crystal, system, theory, isotropic on-site force constant of Ge [eV/Å²]
ZnSe, "Ge-for-Zn substitution (Ge_Zn), charge +2", PBEsol, 11.5